Simulation summary

r2SCAN+rVV10 run on low-cristobalite SiO2(101) (single-silanol coverage: 4.9 nm⁻²), band of the bend of OH bonded to Si (the 3rd highest in wavenumber of 3 such; one mode per cell) at the reacting site before the step Ge-O-H* + Hf(NMe2)4 → Ge-O-Hf(NMe2)3* + HNMe2 (earlier: GeCl4 binds at O-H and loses Cl as HCl, then H2O replaces the grafted group's Cl with OH, releasing HCl (three times)), cell area 1.6 nm² finished: contrib. of named motion to band = 61 %